{"formula": "cubic NaBr(100) on top of tetragonal BaS3(100)", "xc": "r2SCAN+rVV10", "work of separation W_sep [J/m²]": 0.337, "shortest distance across the interface [Å]": 2.70, "interfacial dipole [eV]": -0.444}
{"formula": "monoclinic Bi2In4S9(001) on top of cubic Ge(110)", "xc": "r2SCAN+rVV10", "work of separation W_sep [J/m²]": 1.33, "shortest distance across the interface [Å]": 2.22, "interfacial dipole [eV]": -0.319}
{"formula": "I4/mmm Ba4As2O(001) on R-3m NaYS2(10-14)", "xc": "r2SCAN+rVV10", "work of separation W_sep [J/m²]": 0.510, "shortest distance across the interface [Å]": 3.02, "interfacial dipole [eV]": -0.861}
{"formula": "tetragonal Ba2ZnN2(101) on top of tetragonal Pr2O2Te(101)", "xc": "r2SCAN+rVV10", "work of separation W_sep [J/m²]": 1.82, "shortest distance across the interface [Å]": 2.46, "interfacial dipole [eV]": -1.07}